r2SCAN predicts that a neutral O vacancy (6-fold site) in Mg6TiO8 (Fm-3m) (30-atom cell, from the pure elements) has a formation energy of 7.35 eV. vdW-DF3-opt1 predicts that tetragonal PtAg₃ (I4/mmm, No. 139) (remark: doubtful: it includes the strain energy of another functional's geometry) has a formation energy of 0.01 eV/atom. PBEsol gives sulfur-site tellurium (Te_S) (site 2 of 2) in monoclinic SrB₂S₄ (P2/m, No. 10) (1 in every 16 substituted) a computed maximum bandgap in the neighbourhood of the Fermi energy of 1.701 eV and a computed HOMO-LUMO energy gap ΔE_HL of 1.701 eV. PBEsol gives cobalt-site nickel (Ni_Co) in cubic NpCo₂ (Fd3̄m, No. 227) (1 in every 16 substituted) a lattice constant a of 6.810 angstrom, a mean distance between the dopant and its 6 nearest neighbours of 2.395 angstrom and a volume change per atom of 0.443 %. mBEEF gives germanium-site tin (Sn_Ge) in tetragonal FeAlGe (I4mm, No. 107) (1 in every 9 substituted) an average DOS within approximately ±0.4 eV of the Fermi level of 0.175 states/eV per atom, a spin polarisation near the Fermi level of 94.32 %, a total magnetic moment per cell of 9 μB and a maximum spin magnetic moment on a single atom of 1.264 μB. HSE06 gives a tetragonal TiCuSn₄(101) slab (P4/mcc, No. 124) (film thickness 6.3 Å) a workfunction of 4.01 eV. HSE06 gives tetragonal PbCaTe₂ (P4/mmm, No. 123) a computed energy band gap of 1.43 eV. PET-OMat-S (machine-learned potential) gives the (010) surface of Sr2PdAg (P21/m) (9.2 Å film) a γ_surf of 0.54 J/m2. LDA predicts that the (11-20) surface of Mg2NiSi (P63/mmc) (4.1 Å film) has a workfunction of 3.83 eV. SevenNet-0+D3(BJ) (machine-learned potential) gives neutral antisite selenium on the sulfur sublattice (Se_S) (site 3 of 7) in trigonal HfZr₃S₇Se (P3m1, No. 156) (pure-element reservoirs, 36-atom supercell) a formation energy of 0.44 eV. r2SCAN gives neutral antisite phosphorus on the arsenic sublattice (P_As) in orthorhombic Al₃PAsSb (C222, No. 21) (cell size N_atoms = 72) a computed maximum bandgap in the neighbourhood of the Fermi energy of 1.291 eV and a computed HOMO-LUMO energy gap ΔE_HL of 1.291 eV. r2SCAN gives neutral antisite chromium on the titanium sublattice (Cr_Ti) (site 4 of 4) in trigonal Ti₄Cr₂C₃N₃ (P3m1, No. 156) (cell size N_atoms = 48) an average DOS within approximately ±0.4 eV of the Fermi level of 0.272 states/eV per atom, a spin polarisation near the Fermi level of 6.47 %, a total magnetic moment per cell of 21.9 μB and a maximum spin magnetic moment on a single atom of 2.463 μB. LDA predicts that a triclinic RbBi₂Br₇(100) slab (P1̄, No. 2) (film thickness 14.7 Å) has an electron affinity (EA) of 4.45 eV. r2SCAN predicts that an orthorhombic YAlN₂(010) slab (Pna2₁, No. 33) (film thickness 10.5 Å) has a VBM depth below vacuum of 4.01 eV. LDA gives the (100) surface of LaCuIrGe2 (I-4m2) (8.3 Å film) a workfunction of 3.87 eV. r2SCAN gives Hg substituting for Al (4-fold site) in Ba5Al5Sn (P-6m2) (1 in 20) a substitution energy of -0.22 eV. HISS gives a neutral C vacancy (site 4 of 4) in Ge7SiC4 (P3m1) (36-atom cell) an average DOS within approximately ±0.4 eV of the Fermi level of 0.148 states/eV per atom. r2SCAN+SOC predicts that a tetragonal CeRuAsO(100) slab (P4/nmm, No. 129) (film thickness 8.1 Å) has an average DOS within approximately ±0.2 eV of the Fermi level of 0.840 states/eV per atom, a maximum spin magnetic moment on a single atom of 0.757 μB and a maximum absolute m_orb over all atomic sites of 0.204 μB. HSE06 gives Au substituting for Ti in L12 TiPd3 (Pm-3m) (1 in 8) (remark: doubtful) a substitution energy of 1.52 eV. r2SCAN gives a trigonal TlCrOsO₆(112̄0) slab (P312, No. 149) (film thickness 5.1 Å) a net magnetization of 0.11 μB/atom. r2SCAN gives rhombohedral Pd₂CuIn₄ (R3̄m, No. 166) a lattice constant a of 4.269 angstrom and a lattice parameter c of 27.49 angstrom. PBEsol predicts that sulfur-site bromine (Br_S) (3-fold site) in monoclinic Ag₂Cr₂SiS₆ (C2/m, No. 12) (1 in every 18 substituted) (remark: not the ground state) has a substitution energy of -0.04 eV. PBEsol gives tetragonal LaRuGe₃ (I4mm, No. 107) a volume per atom of 19.5 Å^3/atom. v2-sregTM gives tetragonal BaCaZn (P4/nmm, No. 129) an average DOS within approximately ±0.2 eV of the Fermi level of 0.965 states/eV per atom. LDA (VWN) predicts that the neutral sulfur self-interstitial (Sᵢ) in tetragonal ScPd₅S (P4/mmm, No. 123) (cell size N_atoms = 28) has an average DOS within approximately ±0.4 eV of the Fermi level of 0.442 states/eV per atom. HSE06 predicts that zirconium-site scandium (Sc_Zr) (site 2 of 4) in rhombohedral Zr₄V₃N₇ (R3m, No. 160) (Sc doping level: 25%) has an average DOS within approximately ±0.4 eV of the Fermi level of 0.320 states/eV per atom. HISS predicts that an orthorhombic HfCoSi(001) slab (Pnma, No. 62) (film thickness 14.0 Å) has a computed energy band gap of 0.00 eV. HSE06 predicts that a tetragonal Hf₃ZrC₄(110) slab (P4/mmm, No. 123) (film thickness 9.2 Å) has a computed energy band gap of 0.00 eV. r2SCAN predicts that a (100) film of Mg2ScSn3 (about 9 Å thick ({110} on the underlying tetragonal axes), with Cd for the outermost Mg) has a workfunction of 4.12 eV. PBEsol predicts that Ru2Ni3AlSi4 (Cmmm) has a polycrystalline shear wave velocity of 3.096 km s⁻¹ and a Debye temperature Θ_D from the average sound velocity of 457.3 K. r2SCAN gives cubic Sr₃GeO₅ (P4̄3m, No. 215) a computed maximum bandgap in the neighbourhood of the Fermi energy of 2.880 eV and a computed HOMO-LUMO energy gap ΔE_HL of 2.880 eV. TM predicts that tetragonal TaAg₈ (I4/mmm, No. 139) has a formation energy of 0.25 eV/atom.